First-principles data

When Sr3MgSe4 (space group Pm-3m) is calculated with GGA-PBEsol, the energy of formation is -1.77 eV/atom.
When a neutral In-on-Sc antisite (site 2 of 3) in YSc6InN8 (space group Cmmm) (32-atom cell) is calculated with WC, the calculated widest gap near the Fermi level is 0.585 eV and the calculated gap between filled and empty levels is 0.585 eV.
We ran GGA-PBEsol on a (111) thin film of La₂MnGa₆ (about 10 Å thick (on the ordered crystal's own axes), with Ge for the outermost Ga) and found that its net moment is 0.33 μB/atom.
When ordered AlSb₀.₇₅P₀.₂₅ (space group P4̄3m) is calculated with r²SCAN (remark: doubtful: it includes the strain energy of another functional's geometry), the energy of mixing from AlP and AlSb in the F-43m structure is 51.91 meV/atom.
When Zn2SSe (space group Cm) is calculated with GGA-PBEsol, the volume is 20.7 Å³/atom.
When a (101̄0)-oriented surface of C14 SrMg₂ (5.6 Å film) is calculated with GGA-PBE, the density of states within about 0.2 eV of the Fermi level is 0.851 states/eV per atom.
Experimentally, ZnS (phase not stated) has an electronic permittivity of 5.2. Experimentally, ZnS (wurtzite, P63mc) has a size of the birefringence of 0.004 (single crystal, at 1400 nm). Experimentally, ZnS (β, F-43m) has a refractive index of 2.3 (300 K). We ran GGA-PBEsol on wurtzite zinc sulphide and found that its mean electronic relative permittivity is 5.993, its long-wavelength refractive index (mean over directions) is 2.448 and its birefringence (extraordinary less ordinary index) is 0.026.
We ran HSE06@PBE on a (112̄0)-oriented surface of ordered Ga₀.₅Al₀.₅N (space group R3m) (7.8 Å film) and found that its ionization energy is 6.51 eV.
When Al₂In₂GaP₅ (space group Pm) is calculated with r2SCAN+D3(BJ)-ATM (remark: doubtful: it includes the strain energy of another functional's geometry), the energy of formation is -0.52 eV/atom.
When a neutral silver monovacancy (VAg) in TiAg (space group P4/nmm) (32-atom cell, Ag-rich) is calculated with PET-OMAD-S (machine-learned potential), the defect formation energy is 1.20 eV.
When Na₃Li₃Cl₄Br₂ (space group C2/m) is calculated with LDA (remark: doubtful), the hole mass (harmonic mean over directions) is 1.690 m_e.
We ran GGA-PBEsol on BeAgGaS3 (space group P-1) and found that its energy of formation is -0.59 eV/atom.
When a substitutional phosphorus impurity at the sulfur site (PS) in β-sodium disulfide (1 in 16) is calculated with GGA-PBE, the calculated widest gap near the Fermi level is 0.574 eV and the calculated gap between filled and empty levels is 0.000 eV.
When a (110)-oriented surface of zinc-blende aluminum nitride (9.2 Å film) is calculated with PET-OMat-S (machine-learned potential), the surface energy is 2.29 J/m2.
We ran rev-vdW-DF2 on an isolated sheet of 3R-niobium disulfide (1 layer) and found that its density of states within about 0.2 eV of the Fermi level is 0.864 states/eV per atom.
When a (112̄0)-oriented surface of SrCd₂PSb (space group P3m1) (4.5 Å film) is calculated with vdW-DF-cx, the calculated smallest direct gap is 1.182 eV.
Experiment gives ZrO2 (phase not stated) an electron affinity of 2.07 eV. When a (010)-oriented surface of zirconium dioxide (ZrO₂) (space group Pnma) (4.0 Å film) is calculated with HSE, the electron affinity is 2.29 eV.
Experiment gives MnS2 (pyrite, Pa-3) an ordered moment of 5 μB (for Mn). We ran SCAN on manganese disulfide (MnS₂) (space group Pa3̄) and found that its density of states within about 0.4 eV of the Fermi level is 0.135 states/eV per atom, its spin polarisation near the Fermi level is -85.68 % and its largest spin moment on one atom is 1.143 μB.
When ordered Bi₄Te₀.₅Se₂.₅ (space group P2/m) is calculated with PET-OMAD-S+D3(BJ) (machine-learned potential), the elastic Debye temperature is 139.1 K.
When a (110)-oriented surface of RuIrGeSi (space group P4mm) (6.2 Å film) is calculated with r²SCAN, the surface energy is 1.34 J/m2.
When an isolated sheet of Ge₂PBr (space group Pmn2₁) (2 layers) is calculated with GGA-PBE, the ionization energy is 5.34 eV.
We ran PBE+D3(BJ) on a substitutional tin impurity at the bismuth site (SnBi) (site 1 of 3) in tsumoite (bismuth monotelluride) (1 in 18) and found that its substitution energy is -0.02 eV.
When InAlO₃ (space group C2/m) is calculated with LDA (remark: doubtful: it includes the strain energy of another functional's geometry), the energy of formation is -2.60 eV/atom.
We ran optB86b-vdW on a neutral Se vacancy (site 4 of 4) in MnSb2Se4 (space group P-1) (28-atom cell) (remark: not the ground state; doubtful) and found that its spin polarisation near the Fermi level is -1.86 %.